DFT results

Compound, Space group, Theory, Result
La₃RuAl₃Sn₂, "P-62m, #189", r2SCAN, "electrons per atom (filled shells, La 5d) 2.2; band centre from the Fermi level (filled shells, La 5d) -2.16 eV; electrons per atom (filled shells, La 4f) 0.2; band centre from the Fermi level (filled shells, La 4f) -1.57 eV; electrons per atom (filled shells, Ru 4d) 7.4; band centre from the Fermi level (filled shells, Ru 4d) -1.95 eV"
La₂MnN₄, "Pnma, #62", r2SCAN, "electrons per atom (filled shells, La 5d) 1.3; band centre from the Fermi level (filled shells, La 5d) -3.64 eV; electrons per atom (filled shells, La 4f) 0.2; band centre from the Fermi level (filled shells, La 4f) -2.60 eV; electrons per atom (filled shells, Mn 3d) 5.0; band centre from the Fermi level (filled shells, Mn 3d) -4.73 eV"
YNi₃As₂, "P-3m1, #164", r2SCAN, "electrons per atom (filled shells, As 4p) 3.9; band centre from the Fermi level (filled shells, As 4p) -4.76 eV"
SnBi, "I-4m2, #119", r²SCAN+rVV10, "electrons per atom (filled shells, Sn 5s) 1.7; band centre from the Fermi level (filled shells, Sn 5s) -6.74 eV; electrons per atom (filled shells, Sn 5p) 2.3; band centre from the Fermi level (filled shells, Sn 5p) -2.94 eV; electrons per atom (filled shells, Bi 6s) 1.8; band centre from the Fermi level (filled shells, Bi 6s) -10.89 eV"
Mo₃Al₂GeSi₃, "C2, #5", r2SCAN, "electrons per atom (filled shells, Ge 4p) 2.6; band centre from the Fermi level (filled shells, Ge 4p) -4.45 eV; electrons per atom (filled shells, Si 3p) 2.7; band centre from the Fermi level (filled shells, Si 3p) -4.04 eV"
anti-ThCr2Si2-type Ce₂BiO₂, -, r2SCAN, "electrons per atom (filled shells, Bi 6p) 3.6; band centre from the Fermi level (filled shells, Bi 6p) -1.76 eV; electrons per atom (filled shells, O 2p) 4.7; band centre from the Fermi level (filled shells, O 2p) -4.83 eV"
RbHPO₃F, "P2₁/c, #14", r2SCAN, "electrons per atom (filled shells, O 2p) 5.0; band centre from the valence band top (filled shells, O 2p) -2.19 eV; electrons per atom (filled shells, F 2p) 5.6; band centre from the valence band top (filled shells, F 2p) -4.84 eV"
MnPd₃Pt₄, "C2/m, #12", r2SCAN, "electrons per atom (filled shells, Mn 3d) 5.4; band centre from the Fermi level (filled shells, Mn 3d) -3.10 eV; electrons per atom (filled shells, Pd 4d) 9.3; band centre from the Fermi level (filled shells, Pd 4d) -2.69 eV; electrons per atom (filled shells, Pt 5d) 9.0; band centre from the Fermi level (filled shells, Pt 5d) -3.33 eV"